Computed values

r2SCAN with a full core hole gives an O atom (of a hydroxyl; neighbours Ga at 1.89 Å (which has 5 O), In at 2.27 Å (6 O), Ga at 2.31 Å (5 O); H at 1.002 Å; 1.0 Å from the defect) at interstitial H (charge +1; as a hydroxyl; nearest metals Ga at 2.5 Å, Ga at 2.6 Å, Ga at 2.7 Å, In at 2.8 Å and Zn at 2.8 Å) in amorphous InGaZnO₄ generated with a cooling rate of 270 K/ps (remark: such values missed their lab check; a learned potential made the glass) an O K-edge onset energy relative to that of the same atom in the defect-free cell of 1.57 eV and a centre-of-gravity shift of the O K-edge absorption spectrum with respect to the same atom in the defect-free cell of 0.83 eV.